Calculations on C1 Re2 Si2 Y2 (C2/m, no. 12) with vdW-DF3-opt2 yield a density of states N(E) averaged over approximately EF ± 0.2 eV of 0.551 states/eV per atom.